DFT results

formula & symmetry & case & method & remark & result \\
\hline
NiPSe3 & C2/m, monoclinic & at T = 600 K & r2SCAN+rVV10 & - & lattice thermal conductivity 3.7 W/(m K); isotopically pure lattice thermal conductivity 3.7 W/(m K); lattice thermal conductivity in 100 nm grains 2.7 W/(m K); lattice thermal diffusivity 2.0 mm²/s; isochoric heat capacity 1.88 MJ/(m³ K); heat capacity weighted anharmonic linewidth percent of frequency 3.0 \\
SrAu2Se2 & I41/amd, tetragonal & at T = 300 K & r2SCAN+rVV10 & - & lattice thermal conductivity 1.2 W/(m K); isotopically pure lattice thermal conductivity 1.2 W/(m K); lattice thermal conductivity in 100 nm grains 1.1 W/(m K); lattice thermal diffusivity 0.75 mm²/s; isochoric heat capacity 1.54 MJ/(m³ K); heat capacity weighted anharmonic linewidth percent of frequency 4.7 \\
L10 MnAl & - & at T = 600 K & DFT-r2SCAN & metallic, and in good metals electrons carry most of the heat; by PBEsol, their part is 52 W/(m K) at 300 K; the lattice part leaves out scattering by electrons, so may be too high & lattice thermal conductivity (a) 12 W/(m K); lattice thermal conductivity (b) 12 W/(m K); lattice thermal conductivity (c) 12 W/(m K) \\
BaAg6O4 & Pnna & at 300 K & DFT-r2SCAN & - & lattice thermal conductivity (a) 0.51 W/(m K); lattice thermal conductivity (b) 0.58 W/(m K); lattice thermal conductivity (c) 0.62 W/(m K) \\